{"formula": "P2/c ScTaO4(110) on P-4m2 AlInAs2(100) [zincblende (110)], fit 2", "xc": "r2SCAN+rVV10", "work of separation per unit area [J/m2]": 0.806, "smallest cross-interface atomic separation [Å]": 1.76, "dipole-induced potential shift at the interface [eV]": -0.984}
{"formula": "orthorhombic Tl2BeF4(001) on tetragonal CdZnTe2(100) [zincblende (110)]", "xc": "r2SCAN+rVV10", "work of separation per unit area [J/m2]": 0.298, "smallest cross-interface atomic separation [Å]": 2.28, "dipole-induced potential shift at the interface [eV]": -0.819}
{"formula": "hexagonal Hf5Si3(0001) on bcc W(110), lattice match 3", "xc": "r2SCAN+rVV10", "work of separation per unit area [J/m2]": 4.55, "smallest cross-interface atomic separation [Å]": 2.46, "ΔΦ (Hf5Si3 relative to W) [eV]": -0.765}
{"formula": "rutile IrO2(100) on TiSi2(010) (Fddd)", "xc": "r2SCAN+rVV10", "work of separation per unit area [J/m2]": 4.15, "smallest cross-interface atomic separation [Å]": 1.68, "ΔΦ (IrO2 relative to TiSi2) [eV]": 1.86}
{"formula": "P4/mcc TaTe4(100) on P-6m2 MoP(10-10)", "xc": "r2SCAN+rVV10", "work of separation per unit area [J/m2]": 0.539, "smallest cross-interface atomic separation [Å]": 2.68, "ΔΦ (TaTe4 relative to MoP) [eV]": -0.601}
{"formula": "orthorhombic FeP2(010) on hexagonal ZnO(10-10)", "xc": "r2SCAN+rVV10", "work of separation per unit area [J/m2]": 0.899, "smallest cross-interface atomic separation [Å]": 1.64, "dipole-induced potential shift at the interface [eV]": 0.716}
{"formula": "Fm-3m Al(100) on P-3m1 Ti2O(01-11)", "xc": "r2SCAN+rVV10", "work of separation per unit area [J/m2]": 2.64, "smallest cross-interface atomic separation [Å]": 2.33, "ΔΦ (Al relative to Ti2O) [eV]": 0.743}
{"formula": "cubic ScSe(100) on cubic Rb2Se(110)", "xc": "r2SCAN+rVV10", "remark": "this method failed a lab check: work of separation", "work of separation per unit area [J/m2]": 0.472}
{"formula": "cubic ZnS(110) on tetragonal ZnGeP2(110)", "xc": "r2SCAN+rVV10", "work of separation per unit area [J/m2]": 1.56, "smallest cross-interface atomic separation [Å]": 2.30, "dipole-induced potential shift at the interface [eV]": -0.159}
{"formula": "tetragonal InGaAs2(100) [zincblende (110)] on tetragonal CuGaSe2(101)", "xc": "r2SCAN+rVV10", "work of separation per unit area [J/m2]": 0.731, "smallest cross-interface atomic separation [Å]": 2.29, "dipole-induced potential shift at the interface [eV]": -0.181}
{"formula": "R-3m CsICl2(01-12) on F-43m GaAs(110)", "xc": "r2SCAN+rVV10", "work of separation per unit area [J/m2]": 0.556, "smallest cross-interface atomic separation [Å]": 2.21, "dipole-induced potential shift at the interface [eV]": 0.732}
{"formula": "C2221 BaNb2O6(010) on Fm-3m K2S(110)", "xc": "r2SCAN+rVV10", "work of separation per unit area [J/m2]": 0.577, "smallest cross-interface atomic separation [Å]": 2.60, "dipole-induced potential shift at the interface [eV]": 0.738}
{"formula": "fcc Al(100) on hexagonal Y5Ge3(0001), lattice match 2", "xc": "r2SCAN+rVV10", "work of separation per unit area [J/m2]": 2.56, "smallest cross-interface atomic separation [Å]": 2.54, "ΔΦ (Al relative to Y5Ge3) [eV]": 2.03}
{"formula": "orthorhombic W2C(010) on hexagonal Ru(0001)", "xc": "r2SCAN+rVV10", "work of separation per unit area [J/m2]": 5.40, "smallest cross-interface atomic separation [Å]": 2.07, "ΔΦ (W2C relative to Ru) [eV]": -0.398}
{"formula": "Amm2 BaTiO3(100) on P-3m1 Ba3MgNb2O9(01-11)", "xc": "r2SCAN+rVV10", "work of separation per unit area [J/m2]": 2.87, "smallest cross-interface atomic separation [Å]": 1.85, "dipole-induced potential shift at the interface [eV]": 2.98}
{"formula": "Pnnm FeP2(101) on F-43m GaP(100)", "xc": "r2SCAN+rVV10", "work of separation per unit area [J/m2]": 1.82, "smallest cross-interface atomic separation [Å]": 2.27, "dipole-induced potential shift at the interface [eV]": 0.660}
{"formula": "tetragonal Cu2ZnGeS4(001) on tetragonal SnO(001)", "xc": "r2SCAN+rVV10", "work of separation per unit area [J/m2]": 0.629, "smallest cross-interface atomic separation [Å]": 2.67, "dipole-induced potential shift at the interface [eV]": 0.727}
{"formula": "bcc Li(110) on cubic ScPt(110)", "xc": "r2SCAN+rVV10", "work of separation per unit area [J/m2]": 1.65, "smallest cross-interface atomic separation [Å]": 2.56, "ΔΦ (Li relative to ScPt) [eV]": -0.426}
{"formula": "hexagonal TaS2(0001) on monoclinic SrSiO3(10-1)", "xc": "r2SCAN+rVV10", "remark": "this method failed a lab check: work of separation", "work of separation per unit area [J/m2]": 0.330}
{"formula": "trigonal SrMg2As2(0001) on cubic Ge(111)", "xc": "r2SCAN+rVV10", "work of separation per unit area [J/m2]": 1.12, "smallest cross-interface atomic separation [Å]": 2.55, "dipole-induced potential shift at the interface [eV]": -1.17}
{"formula": "rhombohedral NaInS2(10-14) on cubic BaSnO3(110)", "xc": "r2SCAN+rVV10", "work of separation per unit area [J/m2]": 0.785, "smallest cross-interface atomic separation [Å]": 2.17, "dipole-induced potential shift at the interface [eV]": 0.284}
{"formula": "CuZn(110) in contact with Al-terminated V2AlC(0001)", "xc": "r2SCAN+rVV10", "interface separation energy [J/m2]": 2.80, "work of adhesion (lesser of the work of separation and twice the metal surface energy) [J/m2]": 2.80, "equilibrium contact angle [°]": 42.7, "equilibrium interface separation d_eq [Å]": 2.17}
{"formula": "two-layer NbOsS4", "xc": "r2SCAN+rVV10", "remark": "this method failed a lab check: work of separation", "separation energy per unit area [J/m2]": 0.369}
{"formula": "monoclinic Ni5Ge3(100) on cubic GaN(100)", "xc": "r2SCAN+rVV10", "remark": "this method failed a lab check: work of separation", "work of separation per unit area [J/m2]": 3.85}